{"formula": "the aqueous cleavage of the Ti-N bond of Ti(OOH)(OH)2-NHTi(OH)3 (a cluster model of titanium nitride in peroxide) by acid hydrolysis with H3O⁺", "case": "3 further explicit waters, etchant at 1 mol/L, hydrolysis", "xc": "ωB97M-V/C-PCM//B3LYP-D4", "remark": "this method missed its lab check; includes the metal's uptake of water; the metal may hold too few waters; forms with a further bridge, which can be much lower, were left out", "ΔGRC relative to isolated reactants (T = 25 °C) [kJ mol⁻¹]": -19.4, "ΔGTS relative to the free reactants for Ti–N bond scission at 25 °C [kJ mol⁻¹]": 23.2, "ΔG of the product complex vs. separated reactants (25 °C) [kJ mol⁻¹]": -74.5}
{"formula": "alpha-quartz SiO2", "sg": "P3221", "case": "C on O's site next to C on O's site, charge +1, spin 1/2, about C1 symmetry, nucleus: O with 2 Si at 1.59 to 1.62 Å, 3.78 Å from the atom with the most spin", "xc": "HSE06 hybrid DFT", "remark": "this charge is never the stable one", "smallest-magnitude principal value of the ¹⁷O hyperfine tensor [MHz]": -12.9, "oxygen-17 hyperfine interaction tensor eigenvalue with the middle absolute value [MHz]": -13.0, "principal component of A(¹⁷O) with the largest absolute value [MHz]": -19.0, "core contribution to the ¹⁷O Fermi contact term [MHz]": 1.16}
{"formula": "an adlayer of Al(CH3) on Mo(110)", "case": "1.12 nm² cell", "xc": "rev-vdW-DF2", "remark": "lies above a mixture of thinner and denser layers in rev-vdW-DF2", "work function at a coverage of 5.3 per nm² [eV]": 4.76, "mean net charge per adsorbate from Bader analysis, coverage 5.3 per nm² [e]": 0.45}
{"formula": "amorphous ternary oxide containing indium and gallium in a mole ratio of 3 to 1", "case": "O atom (bonded to 1 In and 2 Ga; 2.80 Å from the defect) at interstitial H (charge -1; as H on metal; nearest metals In at 1.8 Å, In at 2.0 Å, Ga at 2.8 Å, In at 3.0 Å and Ga at 3.1 Å)", "xc": "HSE06 on r2SCAN geometries", "remark": "such values missed their lab check; a learned potential made the glass; usually not the lowest form at this charge", "¹⁷O C_Q [MHz]": 5.94}
{"formula": "gas-phase ion-pair formation e⁻ + CH3C≡CH → CH2C≡CH⁺ + H⁻ + e⁻", "case": "parent molecule: propyne", "xc": "CCSD(T)//ωB97X-D3(BJ)", "remark": "not checked against measurements", "reaction threshold energy from thermochemistry at 0 K [eV]": 11.83}
{"formula": "the reaction MoCl3* → MoCl2* + Cl* on Mo/Si-terminated tetragonal MoSi2(110)", "xc": "RPBE//rev-vdW-DF2", "remark": "no saddle, and the path may rise further", "energy barrier of the proposed pathway from the adsorbed reactant [eV]": 0.07}
{"formula": "4H-SiC", "sg": "P63mc", "case": "B on C's site, 4H polytype, charge +1, spin 1, on the quasi-cubic site of C, about Cs symmetry", "xc": "r2SCAN on HSE06 geometries", "remark": "such values missed their lab check; the ground state is unsure; not corrected for spin contamination; values under 150 MHz may be the supercell's", "ZFS parameter D (spin-spin only) [MHz]": 2510, "unsigned ZFS E value (electron spin dipolar term only) [MHz]": 17}
{"formula": "•Ga≡N3 defect near the Al2O3/Al0.25Ga0.75N(0001) interface", "case": "0.9 Å into the Al0.25Ga0.75N from interface 1, the Ga face, (0001), of Al0.25Ga0.75N against Al2O3, total charge +1, reaction: Ga-H + H on an anion → bare Ga + H2", "xc": "r2SCAN meta-GGA", "remark": "one path at one site in one model; not checked against measurements", "EIS relative to isolated DB⁰ + H2(g) + h⁺ at the Al0.25Ga0.75N VBM [eV]": -1.94, "E(TS) − E(neutral DB) − E(H2, gas) − E(hole at Al0.25Ga0.75N VBM) [eV]": -1.87, "EFS relative to isolated DB⁰ + H2(g) + h⁺ at the Al0.25Ga0.75N VBM [eV]": -2.07}
{"formula": "initially clean bixbyite In2O3(111) after adsorption of 10.1 HBr/nm²", "case": "removal of one surface atom as InBr3(g), 1.78 nm^2 surface supercell", "xc": "rev-vdW-DF2//r2SCAN+rVV10", "remark": "not checked against measurements; a rebuilt layer, which a real surface needn't reach; an upper bound", "removal energy at the easiest site found, with any ligands taken from the surface [eV]": 1.11}
{"formula": "OH/PtSi(011), Si-terminated (axes b < a < c)", "case": "cell cross-section 1.58 nm^2", "xc": "rev-vdW-DF2", "remark": "not checked against measurements; the surface itself rearranges; may be far too high, as forms that rebuild the surface were set aside", "average formation energy per adsorbate with respect to H2O and H2 gases, 6.3 adsorbates/nm² [eV]": -1.31, "average formation energy per adsorbate with respect to H2O and H2 gases, 11.4 adsorbates/nm² [eV]": -0.93}
{"formula": "an O vacancy near the interface of amorphous Al2O3 on amorphous InGa3Zn2O8", "case": "2.0 Å into the amorphous Al2O3 from interface 1, total charge +1, reaction: H in the O vacancy → the vacancy + H on a nearby anion", "xc": "r2SCAN meta-GGA", "remark": "one path at one site in one model; not checked against measurements", "ΔE‡ (forward) [eV]": 2.42}
{"formula": "HfZrO4", "sg": "Pc", "case": "Ga on Hf's site, net spin 2 μB at charge +1 and 1 μB at charge 0, in a metastable form at charge 0", "xc": "HISS", "remark": "the same atoms are lower as another defect; the host also self-traps holes; such values missed their lab check", "vertical absorption energy for exciting a valence band electron to the defect at charge +1 [eV]": 2.62}
{"formula": "hydrogen interstitial close to the amorphous SiO2/amorphous InGaZnO4 interface", "case": "within amorphous SiO2, 0.3 Å off interface 2, attached to 1 O in charge state q = +1, to 1 In and 1 Zn in charge state q = -1", "xc": "TASK", "remark": "one site in one model; one charge is only metastable; its depth differs with its charge; the same calculation in HSE06 missed its lab check", "+1/-1 CTL referenced to the VBM of amorphous InGaZnO4 [eV]": 2.50}
{"formula": "TiN", "sg": "Fm-3m", "case": "(210) face, bulk cleaved between layers separated by 0.95 Å, 16.1 Å slab with Ti and N in each outermost layer, after relaxation in the 1×1 cell, Ti lying 0.18 Å inward of the outermost atom", "xc": "r2SCAN meta-GGA", "remark": "r2SCAN probably overstates the clean faces' magnetism", "atomic displacement along the outward surface normal from the bulk-truncated position [Å]": -0.18, "lateral atomic relaxation from the bulk-truncated position [Å]": 0.11, "Bader charge [e]": 1.74, "closest Ti-N contact [Å]": 1.893}
{"formula": "low-density a-InGaZnO4 (ρ = 5.53 g/cm³)", "case": "O atom (bonded to 2 In and 1 Zn; 3.15 Å from the defect) at an O vacancy (charge +2; the missing O was bonded to 3 In and 1 Ga; nearest metals In at 1.7 Å, Ga at 2.5 Å, In at 2.5 Å, In at 2.6 Å and Zn at 3.0 Å)", "xc": "HSE06 on r2SCAN geometries", "remark": "such values missed their lab check; a learned potential made the glass; includes a lasting rearrangement of the glass", "¹⁷O C_Q [MHz]": 3.94}
{"formula": "Os + I dissociation channel of the isolated OsI molecule", "xc": "PBE0-D3(BJ)//ωB97X-D3(BJ)", "remark": "not checked against measurements", "bond dissociation energy at 0 K [eV]": 2.58}